Computed values

Compound; Symmetry; System; Method; Remark; Formation energy [eV/atom]; experiment
V4Mo3Fe; #123; -; r2SCAN meta-GGA; doubtful; -0.11; -
UPdAu4; #216; -; SevenNet-l3i5 (machine-learned potential); -; -0.12; -
Y4BiTe3; P2/c; -; DFT-LDA; doubtful: it includes the strain energy of another functional's geometry; -1.33; -
ordered Mg0.25Zn0.75Pd; #123; -; MACE-MPA-0 (machine-learned potential); -; -0.61; -
Hf2Co2Zn; #71; -; vdW-DF-C09; doubtful: it includes the strain energy of another functional's geometry; -0.42; -
TlSe-type In0.5Ga0.5Se; -; started as P4/ncc; r2SCAN meta-GGA; -; -0.63; -
Na5HCl4; #139; -; AM05; doubtful: it includes the strain energy of another functional's geometry; -1.42; -
ZrV2C2; #71; -; MACE-MPA-0 (machine-learned potential); -; -0.64; -
Bi6S2Te7; C2/m; -; PET-MAD-S 1.6 (machine-learned potential); -; -0.30; -
Ca3SiO5; I4/mcm; -; r2SCAN meta-GGA; -; -3.27; Ca3SiO5 (phase not stated): formation enthalpy -2929.2 kJ/mol (single crystal, 298 K)
BaAu2As2; P21/m; -; DFT-LDA; doubtful: it includes the strain energy of another functional's geometry; -0.59; -
NiAu2; Cmmm; -; PET-OMat-S (machine-learned potential); -; 0.07; -
NaAgO2; #63; -; SevenNet-l3i5 (machine-learned potential); -; -0.64; -
FeAg12In3; #123; -; MACE-MPA-0 (machine-learned potential); -; 0.05; -
ordered Ba0.75Ca0.25O; #65; -; MACE-MPA-0 (machine-learned potential); -; -2.63; -
BaYNaSe3; Cmcm; -; r2SCAN meta-GGA; -; -1.99; -
Al3B5N5P3; #156; -; r2SCAN+D3(BJ); doubtful; -0.32; -
TaPt2Se4STe; #8; -; SCAN; doubtful: it includes the strain energy of another functional's geometry; -0.50; -
Sb3GaPAs3; Cm; -; GGA-PBEsol; -; 0.10; -
ordered Mg0.5Zn0.25Cd0.25O; #12; -; RPA@r2SCAN; -; -2.21; -
Ge6H12N3OP; #160; -; rVV10; -; 0.02; -
Ta3ZnN; #63; -; r2SCAN+SOC; doubtful: it includes the strain energy of another functional's geometry; -0.62; -
SrAg3; #59; -; DFT-LDA; -; -0.15; -
Ag7Cu; #12; -; r2SCAN+rVV10; -; 0.04; -
LiLaS2; #166; -; GGA-PBEsol; -; -1.85; -
InCuTiCl6; #149; -; optB86b-vdW; doubtful: it includes the strain energy of another functional's geometry; -1.30; -
Al3AsSeS2; Cm; -; rev-vdW-DF2; -; -0.42; -
AgPt; P4/mmm; -; RPA@PBEsol; doubtful: it includes the strain energy of another functional's geometry; 0.06; -
Sc2AsSb; P4/mmm; -; MACE-MPA-0 (machine-learned potential); -; -1.09; -
SnO; #31; -; DFT-LDA; doubtful: it includes the strain energy of another functional's geometry; -1.39; SnO (tetragonal, P4/nmm): formation enthalpy -1.48 eV/atom
CsSbTe2; #160; -; PET-OMat-S (machine-learned potential); -; -0.53; -
SnSe; #166; -; optPBE-vdW; -; -0.41; SnSe (Pnma): formation enthalpy -94.1 kJ/mol (298 K)